First-principles data

Ru7Co [P-6m2], (11-20) surface, 5.4 Å film by DFT (r2SCAN) (remark: doubtful) => γ_surf 3.33 J m-2
SrAuGa2Sn [No. 44], (100) face, 8.7 Å film by DFT-LDA (remark: doubtful: it includes the strain energy of another functional's geometry) => γ_surf 0.99 J m-2
Ga3NAsSb [No. 8], (010) face, 7.6 Å film by DFT (PBEsol) => γ_surf 0.45 J m-2
Ti2Ge [No. 140], (101) face, 3.9 Å film by SCAN+rVV10 (remark: doubtful: it includes the strain energy of another functional's geometry) => γ_surf 2.16 J m-2
Rh5NiAl4 [No. 123], (110) face, 6.3 Å film by MACE-MPA-0 (machine-learned potential) => γ_surf 1.86 J m-2
Ni6SnSe2 [No. 107], (100) face, 5.5 Å film by hybrid DFT (HSE06) (remark: doubtful: it includes the strain energy of another functional's geometry) => γ_surf 1.20 J m-2
InP [P42/mnm], (100) surface, 17.9 Å film by OFR2 (remark: doubtful: it includes the strain energy of another functional's geometry) => γ_surf 0.46 J m-2; vs experiment: InP (F-43m): surface energy = 0.86 J/m² ((110) face, fracture surface energy)
Au2Sb [No. 194], (0001) face, 12.8 Å film by TM => γ_surf 1.37 J m-2
CaAgGe2 [No. 62], (010) face, 10.8 Å film by DFT-LDA (remark: doubtful: it includes the strain energy of another functional's geometry) => γ_surf 1.11 J m-2
TaPt3Ni [No. 15], (001) face, 6.7 Å film by SevenNet-0 (machine-learned potential) => γ_surf 1.61 J m-2
BaSr4O5 [No. 12], (010) face, 5.5 Å film by DFT (r2SCAN) => γ_surf 1.35 J m-2
ZrRuIn [Cmcm], (110) surface, 8.1 Å film by r2SCAN+SOC (remark: doubtful: it includes the strain energy of another functional's geometry) => γ_surf 1.72 J m-2
AgCu2Al [No. 99], (110) face, 6.5 Å film by hybrid DFT (HSE06) (remark: doubtful: it includes the strain energy of another functional's geometry) => γ_surf 1.13 J m-2
AcZnAsO [P4/nmm], (100) surface, 4.1 Å film by HSEsol (remark: doubtful: it includes the strain energy of another functional's geometry) => γ_surf 0.85 J m-2
Ta3W2Ru [No. 123], (110) face, 4.5 Å film by DFT (r2SCAN) => γ_surf 3.01 J m-2
V2W [No. 164], (10-10) face, 3.7 Å film by r2SCAN+D3(BJ) => γ_surf 3.44 J m-2
MnRhCoGa [F-43m], (110) surface, 8.2 Å film by MACE-MPA-0 (machine-learned potential) => γ_surf 1.83 J m-2
Li2Cu2TiS4 [I-42m], (001) surface, 11.2 Å film by MACE-MPA-0 (machine-learned potential) => γ_surf 0.37 J m-2
Ti4O5 [No. 87], (001) face, 8.3 Å film by MS0 (remark: doubtful: it includes the strain energy of another functional's geometry) => γ_surf 0.92 J m-2
Ta3WMo [No. 12], (001) face, 11.1 Å film by SevenNet-0 (machine-learned potential) => γ_surf 3.36 J m-2
WPd5Cu4 [No. 123], (110) face, 5.9 Å film by PET-MAD-S 1.6 (machine-learned potential) => γ_surf 1.96 J m-2
NiAs-type CoS [P63/mmc], (10-10) surface, 8.6 Å film by HISS (remark: doubtful: it includes the strain energy of another functional's geometry) => γ_surf 0.63 J m-2
Hf3RhCo2 [No. 65], (100) face, 9.0 Å film by SevenNet-l3i5 (machine-learned potential) => γ_surf 1.17 J m-2
La2NiGaSi2 [No. 44], (010) face, 4.2 Å film by hybrid DFT (HSE06) (remark: doubtful: it includes the strain energy of another functional's geometry) => γ_surf 1.35 J m-2
Pd2InGa [No. 194], (11-20) face, 8.3 Å film by WC (remark: doubtful: it includes the strain energy of another functional's geometry) => γ_surf 1.30 J m-2
ScNbGe [No. 129], (001) face, 14.8 Å film by DFT (PBEsol) => γ_surf 1.17 J m-2
InGeI3 [No. 63], (110) face, 4.1 Å film by hybrid DFT (HSE06) (remark: doubtful: the cell's symmetry or starting geometry may have kept it from a lower structure) => γ_surf 0.20 J m-2
CaSc2Pt3 [No. 123], (110) face, 9.2 Å film by DFT (r2SCAN) => γ_surf 1.11 J m-2
HfTaVC2 [No. 160], (11-20) face, 6.2 Å film by DFT (PBEsol) => γ_surf 3.36 J m-2
B4P2AsSb [Cm], (010) surface, 8.4 Å film by hybrid DFT (HSE06) => γ_surf 1.57 J m-2
Ba3Sc2Bi4 [No. 12], (010) face, 9.9 Å film by DFT (r2SCAN) => γ_surf 0.65 J m-2
WPt3 [No. 59], (100) face, 4.5 Å film by hybrid DFT (HSE06) (remark: doubtful: it includes the strain energy of another functional's geometry) => γ_surf 1.98 J m-2